With PBEsol, we obtain for Al3PAs2 in I-4m2 (remark: doubtful) an electron effective mass m* of 0.32 m_e.

Calculations on trigonal SnSeO in No. 144 (+1% biaxial strain in the (0001) plane) with PBEsol yield an electron effective mass m* of 0.24 m_e.

Calculations on ullmannite-type IrBiS with TASK yield an electron effective mass m* of 0.40 m_e.

Calculations on monoclinic sodium carbodiimide in No. 12 (+2% biaxial strain in the (001) plane, other dimensions held) with HSE06 yield an electron effective mass m* of 0.65 m_e.

With r2SCAN+D3(BJ), we obtain for Cu4Sb4Se3STe4 in Pm (-2% biaxial strain in the (001) plane) an electron effective mass m* of 0.15 m_e.

Calculations on triclinic C6H16Al2Cl4N2 in No. 2 with GLLB-SC yield an electron effective mass m* of 1.06 m_e.

Calculations on Li5HF4 in R-3m (+3% biaxial strain in the (0001) plane) with LDA yield an electron effective mass m* of 0.75 m_e.

With TM, we obtain for tetragonal NaCu2VS4 in No. 111 (+1.2% uniaxial strain along [110]) an electron effective mass m* of 3.01 m_e.

Calculations on monoclinic Ag2GeS3 in No. 9 (+1.5% biaxial strain in the (001) plane) with r2SCAN yield an electron effective mass m* of 0.16 m_e.

With r2SCAN, we obtain for rhombohedral Mg4SnS2Se3 in No. 166 an electron effective mass m* of 0.39 m_e.

With TASK, we obtain for rhombohedral InBiSe2 in No. 160 (+1% uniaxial strain along [1-100]) an electron effective mass m* of 0.27 m_e.

With r2SCAN+D3(BJ), we obtain for triclinic Sr2Te3 in No. 2 an electron effective mass m* of 0.20 m_e.

With TASK, we obtain for FrKNaSb in P-3m1 an electron effective mass m* of 0.26 m_e.

Calculations on orthorhombic elemental bromine in No. 64 (at 4 GPa) with rVV10 yield an electron effective mass m* of 0.96 m_e.

Calculations on hexagonal xenon in No. 194 (at 6 GPa) with rev-vdW-DF2 (remark: doubtful) yield an electron effective mass m* of 0.46 m_e.

Calculations on IBr3 in P-1 (on the lattice of ICl3) with rev-vdW-DF2 (remark: doubtful) yield an electron effective mass m* of 0.38 m_e.